Calculated properties

With harmonic transition-state theory on optB88-vdW//rev-vdW-DF2, we obtain for the elementary step CH₃I* + * → CH₃* + I* on Ru(0001) (remark: the same calculation in rev-vdW-DF2 missed its lab check on barriers) a log10(k_f/s⁻¹) at 200 °C of 8.8, a log10(k_f/s⁻¹) at 300 °C of 9.4, a log10(k_f/s⁻¹) at 400 °C of 9.8, a log10 of the reverse rate constant in s⁻¹ at 300 °C, per site at unit coverages of -6.1 and a log10 of the reactive sticking coefficient at 300 °C of 0.0.

Calculations on the Ru(0001)/Ti(0001) coincidence interface with a solute Cu atom (substituting on the most compressed Ru site, one solute atom per 1.01 nm², matched at 16:13 surface cells, rotated by 13.9°, Ti strained by 2.2% and 2.2%) with r2SCAN meta-GGA (remark: not checked against measurements; an idealized interface, with no sites tried inside the Ti) yield an E_seg relative to a substitutional site in bulk Ru (negative if bound) of -0.29 eV.

With harmonic transition-state theory on rev-vdW-DF2, we obtain for SiHI₂(ads) → SiI₂(ads) + H(ads) on Si-terminated NbSi₂(101̄2) (remark: this method missed its lab check on barriers) a log10(k_f/s⁻¹) at 200 °C of 11.0, a log10(k_f/s⁻¹) at 300 °C of 11.3 and a log10(k_f/s⁻¹) at 400 °C of 11.6.

With rev-vdW-DF2//r2SCAN+rVV10, we obtain for the removal of one surface atom as SiI(g) on partially I-substituted Si(111):H (one H per top Si atom, 5.2 H nm⁻² exchanged for I) (A = 1.15 nm² per surface cell) (remark: not checked against measurements; an upper bound) a removal energy of the most easily removed site found, with surface species providing any ligands of 5.57 eV.

Calculations on the reaction of adsorbed cyclo[CH(O)CH₂CHCHCHCH] with adsorbed O to adsorbed cyclo[CH(O)CHCHCHCHCH] and OH on Rh(111) with rev-vdW-DF2 (remark: a lower path, on which other bonds change too, may exist) yield a length of the breaking C-H bond in the transition state of 1.38 angstrom, a H···O distance in the TS geometry (bond making) of 1.23 angstrom, a magnitude of the imaginary vibrational wavenumber at the saddle point, slab kept rigid of 1411 cm⁻¹, a net charge on the adsorbate at the saddle point (Bader partitioning) of -1.10 e and a ΔZPE‡ (forward) of -0.17 eV.

Calculations on the reaction Hf(NMe2)4 → HfC8H24N4(H)* (in which the surface's O-H bond parts, with what it took from the surface in brackets; Hf(NMe2)4 = tetrakis(dimethylamido)hafnium) at a full inhibitor layer of ethanol (bound by EtOH + OH* → C2H5O* + H2O; 5.9 per nm²), less one molecule per cell, on amorphous HfO2 with 6.7 OH per nm² (1.19 nm² cell) with HSE06-D3(BJ)//r2SCAN+rVV10 (remark: not checked against measurements; one patch of a glass that a learned potential made) yield an energy of the transition state with respect to the separated reactants of -0.19 eV, a reaction barrier from the adsorbed state of 0.75 eV and a TS energy on the inhibited surface relative to that on the uninhibited surface, each at its best site of 2.28 eV.

With DFT-LDA, we obtain for layered hexagonal (held flat) GaN with Dy on 25% of the cation sites (stress-free, one quasi-random Ga36Dy12N48 cell) (remark: not checked against measurements) an a-axis lattice constant of 3.453 angstrom and a cell length c of 4.714 angstrom.

With r2SCAN molecular dynamics, we obtain for one impact of a neutral 25 eV Ar atom on a-Si₃N₄ with F and NH after structural rearrangement (θ = 0° from the surface normal, impact parameter b = 0.33 Å (H, depth 1.0 Å) and 0.78 Å (N, depth 1.8 Å), T_slab = 0 K, depth = 0 at the topmost host atom, negative above) (remark: one trajectory, not a mean; a learned potential made the glass) a depth of the incident particle at 37.5 fs of 1.17 angstrom, a depth of the incident particle at 49.7 fs of 1.71 angstrom, a depth of the incident particle at 82 fs of 2.55 angstrom, a depth of the incident particle at 161.3 fs of 1.34 angstrom, a depth of the incident particle at 227.8 fs of -0.43 angstrom and a depth of the incident particle at 271.7 fs of -1.66 angstrom.

With transition-state theory on ωB97M-V//r2SCAN+rVV10, we obtain for trimethylaluminium adsorbed on methyl-terminated amorphous SiO₂ with residual OH (2.8 Si-CH₃ and 1.4 OH per nm²), a model of SiOCH (slab cell with a surface area of 1.45 nm²) (remark: not checked against measurements; one patch of a glass that a learned potential made; the slab may have a lower form) an Arrhenius E_des for intact molecular desorption at 250 °C of 0.89 eV, a log10 of the molecular desorption rate constant in s⁻¹ at 150 °C of 7.3, a log10 of the molecular desorption rate constant in s⁻¹ at 250 °C of 9.3, a log10 of the molecular desorption rate constant in s⁻¹ at 350 °C of 10.7 and a log10 of the molecular desorption rate constant in s⁻¹ at 450 °C of 11.6.

With r2SCAN meta-GGA, we obtain for the Os_Zr defect in monoclinic zirconium dioxide (net spin moment: 1 μB for charge -3, 0 μB for charge -4, metastable defect configuration for charge -4) (remark: one charge is never the lowest (negative U); it has rearranged away from the named sites; one charge would lose its carrier to a band; such barriers missed their lab check, and real ones can be far lower) a classical electron trapping barrier from configuration-coordinate potential energy curves, defect charge -3 before capture of 0.26 eV and a Marcus electron-capture barrier, q = -3 of 0.25 eV.

Calculations on hydrolysis of the Si–N bond in the SiCN cluster model Si(CH₃)₂(NH₂)-NHSiH₃ by H2O in aqueous solution (direct reaction in pure water with 3 more waters included explicitly, no intermediate adduct) with ωB97M-V/C-PCM//B3LYP-D4 (remark: this method missed its lab check; a lower path may exist; ωB97M-V's Si-N barriers are far below those from measured etch rates) yield a maximum Gibbs energy rise from the reactants or any minimum to a later transition state at 25 °C of 131.8 kJ mol⁻¹ and a log₁₀(k_TST/s⁻¹) per bond (pure H₂O, 25 °C) of -10.3.

Calculations on the reaction Ga(Me2amd)2* + H(Me2amd)(g) → Ga(Me2amd)3* + H* (on O) (Me2amd = N,N'-dimethylacetamidinate) at a top Ga atom (originally bonded to 3 O) on clean (010)-oriented β-Ga₂O₃ slab (A = 1.37 nm² per surface cell) with ωB97M-V//r2SCAN+rVV10 (remark: not checked against measurements; a state may be metastable; crowded by its periodic images; the surface is metastable, as it has a lower form) yield a reaction energy for uptake of the ligand of -1.57 eV.

Calculations on bond-breaking attack by water, assisted by H2NCH2CH2NH2, on the Si–C bond of the low-k SiOCH model cluster Si(OH)₃–CH₃ in the aqueous phase (3 additional explicit water molecules, 1 M etchant, associative mechanism) with PBE0-D3(BJ)/SMD//B3LYP-D4 (remark: this method missed its lab check; the change with temperature is unreliable) yield a log10 of the Eyring rate constant per bond (s⁻¹) at 80 °C and 1 M etchant of -11.1.

With ωB97X-D3(BJ), we obtain for gaseous ZnCl(NEt2) (name: chloro(diethylamido)zinc) a zero-point energy E_ZP of 3.815 eV.

Calculations on an O atom (in C5O5W; bonded to C, and to Co of the surface; O-C 1.21 Å, O-surface Co 2.15 Å) of reacted W(CO)6 (split into C5O5W (on Co) and CO (on Co)) on bare Co(0001) (coverage 1.19 per nm²) with PBEsol ΔSCF on r2SCAN+rVV10 geometries (remark: its lab check passed, but had no case like this; other products may be lower) yield an O 1s BE (vs. E_F, one-point calibration to experiment) of 531.47 eV.

Calculations on an In atom (neighbours O at 2.12, 2.13, 2.13, 2.15 and 2.16 Å; nearest metal Zn at 2.93 Å; 2.58 Å from the defect) at an O vacancy (charge +1; the missing O was bonded to 2 In and 2 Zn; nearest metals Zn at 2.1 Å, Zn at 2.2 Å, In at 2.3 Å, In at 2.6 Å and Zn at 3.3 Å) in amorphous In-Zn oxide (In:Zn = 1:2) with LAK on r2SCAN geometries (remark: not checked against measurements; a learned potential made the glass; it may ionize in a larger cell; the isotropic part lacks core polarization; this form is never the stable one in HSE06) yield an a_iso(¹¹⁵In) of 53.0 MHz, an A_min(¹¹⁵In) (hyperfine principal value of smallest magnitude) of 51.1 MHz, a ¹¹⁵In hyperfine coupling tensor principal component (intermediate in magnitude) of 51.7 MHz and a largest-magnitude principal value of the ¹¹⁵In hyperfine tensor of 56.2 MHz.

With r2SCAN meta-GGA, we obtain for Sn on In's site at the inversion domain boundary of the type IDB* on (10-10) in InN (P63mc) (charge +1) (remark: not checked against measurements) an E_seg at the site nearest the fault plane, negative for binding of 0.034 eV and an E_seg at the most stable site near the fault, negative for binding of -0.095 eV.

With r2SCAN+rVV10, we obtain for the antipolar Pbca phase of Hf₀.₅Zr₀.₅O₂ with 18.8% Ge substitution on the cation sublattice (zero external stress, random alloy modelled by one Hf₁₃Zr₁₃Ge₆O₆₄ SQS) (remark: not checked against measurements; the polar phase is strongly distorted) an energy relative to the polar orthorhombic Pca2_1 phase of 66.7 meV per formula unit.

With ωB97M-V//PBE0-D3(BJ), we obtain for the gas-phase reaction SiMe3(OH) → SiMe2(OH) + Me a DH_298 (bond dissociation enthalpy) of 398.7 kJ mol⁻¹, a ΔG_r at 298 K and 1 bar of 349 kJ mol⁻¹, a ΔG_r at 500 K and 1 bar of 315 kJ mol⁻¹ and a ΔG_r at 700 K and 1 bar of 281 kJ mol⁻¹.

Calculations on the reaction Al-N + NH3 → Al-NH2 + H-N of one molecule with one Al-N bond in AlN in non-crystalline form (one Al–N bond (1.86 Å, chosen for a low saddle-point energy), Al under attack 4-fold coordinated by N, leaving N 4-fold by Al at 86°, 107° and 162° to the bond) with r2SCAN+rVV10 (remark: a learned potential made the glass; other bonds change too) yield a zero-point contribution to the precursor-state energy (referenced to the gas-phase molecule and pristine glass) of 0.12 eV.

Calculations on the dissociation of adsorbed CH₃C to adsorbed CH₃ and C on the Si termination of PtSi(011) (cell with b < a < c) with RPBE//rev-vdW-DF2 (remark: not checked against measurements; the surface itself rearranges) yield a surface reaction energy ΔE, each adsorbate in its own cell of 0.25 eV.

With RPBE on r2SCAN+rVV10 geometries, we obtain for isolated Sc atom on a suspended pristine 1T-PtSe₂ monolayer (remark: not checked against measurements; may not be converged) a ΔE‡ for passage through the sheet from the most stable site of 1.79 eV.

Calculations on the dissociation of adsorbed SiICH₃ into adsorbed CH₃ and SiI on the Si-terminated Mo₃Si(110) surface with harmonic transition-state theory on r2SCAN+rVV10//rev-vdW-DF2 (remark: the same calculation in rev-vdW-DF2 missed its lab check on barriers) yield a log10(k_f/s⁻¹) at 200 °C of -3.4, a log10(k_f/s⁻¹) at 300 °C of -0.6, a log10(k_f/s⁻¹) at 400 °C of 1.4 and a log10 of the reverse rate constant in s⁻¹ at 300 °C, per site at unit coverages of 1.8.

Calculations on an O atom (bonded to 2 In and 2 Zn at 1.96 to 2.22 Å) in amorphous In-Ga-Zn oxide (In:Ga:Zn = 2:1:1) (defect-free, quenched sample 3) with LAK on r2SCAN geometries (remark: such values missed their lab check; a learned potential made the glass) yield a ¹⁷O quadrupole coupling C_Q (eQV_zz/h) of 2.15 MHz.